crystal & system & theory & remark & result \\
\hline
amorphous Ga2O3 & O atom (bonded to 2 Ga; to 3 Ga without the defect; 1.47 Å from the defect) at interstitial H (charge -1; as a hydroxyl; nearest metals Ga at 2.4 Å, Ga at 2.5 Å, Ga at 2.6 Å, Ga at 2.6 Å and Ga at 2.9 Å) & HSE06 on r2SCAN geometries & such values missed their lab check; a learned potential made the glass; metals trap two of the electrons; includes a lasting rearrangement of the glass & ¹⁷O QCC (C_Q) -6.14 MHz \\
indium zinc oxide (amorphous, 2 In per 1 Zn) & O atom (bonded to 2 In and 2 Zn at 1.97 to 2.17 Å), defect-free, quenched sample 5 & DFT (r2SCAN) & such values missed their lab check; a learned potential made the glass & ¹⁷O QCC (C_Q) -0.99 MHz; electric field gradient asymmetry parameter 0.86 \\